Calculated properties

| compound | system | functional | remark | result |
|---|---|---|---|---|
| wurtzite CoO(0001) with 5.7 bridging OH per nm² (a model of cobalt's native oxide) | reaction OH* + aniline → NHPh* + H2O, 1.40 nm² cell | r2SCAN+rVV10 | this method missed its lab check on barriers | TS energy relative to separated reactants -0.79 eV |
| amorphous Al2O3 surface bearing 7.2 OH groups per nm² | reaction O-[C3H9Si]* + Mo(NMe2)4 → O-Mo(NMe2)3* + [C3H9Si]NMe2 (Mo(NMe2)4 = tetrakis(dimethylamido)molybdenum) at a full inhibitor layer of (dimethylamino)trimethylsilane (bound by SiMe3(NMe2) + H* → SiC3H9* + C2H7N; 2.7 per nm²), surface cell area 1.11 nm² | rev-vdW-DF2//r2SCAN+rVV10 | not checked against measurements; one patch of a glass that a learned potential made; the slab has a lower form | TS energy relative to separated reactants 1.82 eV; activation energy from the adsorbed state 2.42 eV; ΔE_rxn (separated reactants → adsorbed products) 1.56 eV; reaction energy between isolated reactants and isolated products 0.46 eV |
| methylated a-SiO2 (SiOCH model) with 2.8 Si-CH3 and 1.4 OH per nm² | reaction O-H* + SiH2(NEt2)2 → O-SiH2(NEt2)* + HNEt2 (SiH2(NEt2)2 = bis(diethylamino)silane) at a full inhibitor layer of (dimethylamino)trimethylsilane (bound by SiMe3(NMe2) + H* → SiC3H9* + C2H7N; 0.7 per nm²), surface cell area 1.45 nm² | optB88-vdW//r2SCAN+rVV10 | not checked against measurements; a higher saddle may lie on the way; an unconfirmed saddle; one patch of a glass that a learned potential made; the slab may have a lower form | TS energy relative to separated reactants -0.10 eV; activation energy from the adsorbed state 0.98 eV; shift of the transition-state energy by the inhibitor, inhibited less uninhibited surface, each at its best site 0.78 eV |
| hydroxylated monoclinic ZrO2(-111) with 4.5 bridging OH nm⁻² | reaction O-H* + MoCl5 → O-MoCl4* + HCl at a full inhibitor layer of acetic acid (bound by AcOH + OH* → C2H3O2* + H2O; 4.5 per nm²), less one molecule per cell,, surface cell area 1.33 nm² | rev-vdW-DF2//r2SCAN+rVV10 | not checked against measurements; an unconfirmed saddle | TS energy relative to separated reactants -0.17 eV; activation energy from the adsorbed state 0.66 eV; shift of the transition-state energy by the inhibitor, inhibited less uninhibited surface, each at its best site 1.53 eV |
| amorphous Si3N4 with surface densities of 4.3 NH2 and 4.3 NH per nm² | reaction N-H* + RuCpEt(CO)2 → N-RuEt(CO)2* + CpH (RuCpEt(CO)2 = dicarbonyl(cyclopentadienyl)(ethyl)ruthenium) at a full inhibitor layer of acetylacetone (enol) (bound by Hacac + NH2* → C5H7O2* + NH3; 3.4 per nm²), less one molecule per cell,, surface cell area 1.16 nm² | rev-vdW-DF2//r2SCAN+rVV10 | not checked against measurements; an unconfirmed saddle; its edge-sharing tetrahedra may be unusually reactive; one patch of a glass that a learned potential made; the slab has a lower form | TS energy relative to separated reactants 1.89 eV; activation energy from the adsorbed state 2.67 eV; shift of the transition-state energy by the inhibitor, inhibited less uninhibited surface, each at its best site 1.01 eV |
| clean W(110) surface | reaction HfCl4 → HfCl3* + Cl* at a full inhibitor layer of tris(dimethylamino)(methyl)silane (bound by SiMe(NMe2)3 → SiC5H15N2* + C2H6N*; 1.3 per nm²), surface cell area 1.48 nm² | r2SCAN+rVV10 | not checked against measurements; a higher saddle may lie on the way; from a constrained structure, not a true saddle; the inhibitors move aside, over an unknown barrier; the top may be a constrained point on the way into the layer | TS energy relative to separated reactants 0.12 eV; activation energy from the adsorbed state 0.59 eV; shift of the transition-state energy by the inhibitor, inhibited less uninhibited surface, each at its best site 3.14 eV |
| amorphous HfO2 surface bearing 6.7 OH groups per nm² | reaction O-H* + Ru(tmm)(CO)3 → O-Ru(CO)3(tmm·H)* (Ru(tmm)(CO)3 = tricarbonyl(trimethylenemethane)ruthenium) at a full inhibitor layer of butylphosphonic acid (bound by BuPO3H2 + OH* → PC4H10O3* + H2O; 3.3 per nm²), less one molecule per cell,, surface cell area 1.19 nm² | optB88-vdW//r2SCAN+rVV10 | not checked against measurements; from a constrained structure, not a true saddle; one patch of a glass that a learned potential made; the true top may be higher | TS energy relative to separated reactants 0.08 eV; activation energy from the adsorbed state 1.08 eV; shift of the transition-state energy by the inhibitor, inhibited less uninhibited surface, each at its best site -0.17 eV |
| clean Ru(0001) surface | reaction HfCp(NMe2)3 → Hf(C5H5)(NMe2)2* + NMe2* (HfCp(NMe2)3 = (cyclopentadienyl)tris(dimethylamido)hafnium) at a full inhibitor layer of ethanol (bound by EtOH → C2H5O* + ½ H2; 5.7 per nm²), less one molecule per cell,, surface cell area 1.57 nm² | r2SCAN+rVV10 | not checked against measurements; an unconfirmed saddle; the inhibitors move aside, over an unknown barrier | TS energy relative to separated reactants 0.71 eV; activation energy from the adsorbed state 1.41 eV; shift of the transition-state energy by the inhibitor, inhibited less uninhibited surface, each at its best site 3.19 eV |